DFT results

* ThOs2Si2 (I4/mmm): r2SCAN meta-GGA energy below which phonons contribute half of the electrical resistivity at 77 K 11 meV
* Ta5Sb4 (I4/m): PBEsol + spin-orbit coupling energy below which phonons contribute half of the electrical resistivity at 77 K 12 meV
* SmZn2 (Imma): r2SCAN meta-GGA energy below which phonons contribute half of the electrical resistivity at 77 K 9.8 meV
* SrPd2Al (Pmmn): r2SCAN meta-GGA energy below which phonons contribute half of the electrical resistivity at 77 K 10 meV
* Zr6CoAs2 (P-62m): r2SCAN meta-GGA energy below which phonons contribute half of the electrical resistivity at 77 K 15 meV
* ZrPtGa (P-62c): r2SCAN meta-GGA energy below which phonons contribute half of the electrical resistivity at 77 K 10 meV
* Sc8CN3 (R-3m): r2SCAN meta-GGA energy below which phonons contribute half of the electrical resistivity at 77 K 26 meV
* TaMoC (P4/nmm): PBEsol + spin-orbit coupling energy below which phonons contribute half of the electrical resistivity at 77 K 14 meV
* antiperovskite Lu3InN (Pm-3m): r2SCAN meta-GGA energy below which phonons contribute half of the electrical resistivity at 77 K 12 meV
* TiNb5Ir2 (P-4m2): r2SCAN meta-GGA energy below which phonons contribute half of the electrical resistivity at 77 K 18 meV
* C15b ZrCu5: r2SCAN meta-GGA energy below which phonons contribute half of the electrical resistivity at 77 K 14 meV
* BaCuSn2 (Cmcm): PBEsol + spin-orbit coupling energy below which phonons contribute half of the electrical resistivity at 77 K 7.7 meV